First-principles data

Q: What does r²SCAN give for La3N2Se (Cmcm)?
A: The n(La 5d) per atom summed over filled states is 1.5, the lanthanum 5d band centre (filled states only, Fermi level at zero) is -3.19 eV, the n(La 4f) per atom summed over filled states is 0.2, the lanthanum 4f band centre (filled states only, Fermi level at zero) is -2.76 eV, the n(N 2p) per atom summed over filled states is 3.8 and the nitrogen 2p band centre (filled states only, Fermi level at zero) is -3.04 eV.

Q: What does r2SCAN+rVV10 give for Fr2EuH4 (I4/mmm)?
A: The n(Eu 5d) per atom summed over filled states is 1.3, the occupied Eu 5d band center relative to the valence band maximum is -3.92 eV, the n(Eu 4f) per atom summed over filled states is 7.0, the occupied Eu 4f band center relative to the valence band maximum is -0.08 eV, the n(H 1s) per atom summed over filled states is 1.4 and the occupied H 1s band center relative to the valence band maximum is -3.46 eV.

Task: estimate the r2SCAN+rVV10 result for AgV2F12 (P-1).
Answer: Curie temp. 1.3 K, T_ord (mean field) 5.3 K, Weiss constant θ 5.3 K and magnon bandwidth 5.4 meV

Task: estimate the r²SCAN result for barium calcium tungsten oxide (Ba2CaWO6) (Fm-3m).
Answer: band gap pressure coefficient 13.0 meV/GPa, calculated volume deformation potential of the band gap a_V -1.62 eV, calculated hydrostatic deformation potential of the lowest direct gap (dE/d ln V) -1.67 eV and bulk modulus B 125 GPa

Task: estimate the r2SCAN+rVV10 result for Sr2InAs2 (Cmc2_1).
Answer: reflectivity (450 nm) 35 %, reflectivity (550 nm) 31 %, reflectivity (633 nm) 30 % and reflectivity (650 nm) 31 %

Task: estimate the r2SCAN+rVV10 result for Rb2PdHBr6 (C2/m).
Answer: magnitude of C_Q(H) 0.058 MHz and highest zero-field quadrupole resonance frequency of the H nuclei 0.044 MHz

Task: estimate the r²SCAN result for Sc4IrIn3 (P4/mmm).
Answer: 400–700 nm absorption cross section per volume of a sphere in water in the small-particle limit 15 μm²/μm³ and 700–1350 nm absorption cross section per volume of a sphere in water in the small-particle limit 6.6 μm²/μm³

Task: estimate the r²SCAN result for ScNb6Sn6 (P6/mmm).
Answer: unscreened plasma frequency 2.33 eV, root mean square (RMS) electron velocity on the Fermi surface 4.67 ×10⁵ m/s, product of resistivity and mean free path 44.9 ×10⁻¹⁶ Ω m², minimum plasma energy ħω_p 2.21 eV, highest plasma frequency ω_p in any direction 2.56 eV and resistivity–mean free path product along the best axis 34.8 ×10⁻¹⁶ Ω m²

Q: What does r²SCAN give for Sc3PdCu2Al3 (P-62m)?
A: The 400–700 nm absorption cross section per volume of a sphere in water in the small-particle limit is 19 μm²/μm³ and the 700–1350 nm absorption cross section per volume of a sphere in water in the small-particle limit is 5.3 μm²/μm³.

Task: estimate the r²SCAN result for Pd2MnIn (Fm-3m).
Answer: formation energy from the elements -0.56 eV/atom

Task: estimate the r2SCAN+rVV10 result for RbLuZnTe2S (Cmcm).
Answer: occupied S 3p band center relative to the valence band maximum -3.16 eV

Task: estimate the HSE06 result for Ba2Bi2O5 (P2_1/c).
Answer: calculated VBM–CBM gap 2.93 eV

Q: What does r²SCAN give for Y4(Te4O10)(SO4)4 (P-1)?
A: The splitting of the top two valence bands is 0.01 eV.

Task: estimate the r2SCAN+rVV10 result for BiCu2InSe4 (I-42m) (remark: elastically unstable).
Answer: C11 67.1 GPa, C12 55.3 GPa, C13 52.6 GPa, C33 70.4 GPa, C44 -12.5 GPa and C66 14.1 GPa

Task: estimate the r²SCAN result for SrY3Mg4 (P4/mmm).
Answer: average atomic basin volume of strontium from Bader analysis 22.4 Å³, average atomic basin volume of yttrium from Bader analysis 25.9 Å³ and average atomic basin volume of magnesium from Bader analysis 34.2 Å³

Task: estimate the r2SCAN+rVV10 result for Y10Bi3Te3 (P-62m).
Answer: N(E_F) with SOC 0.46 per eV per atom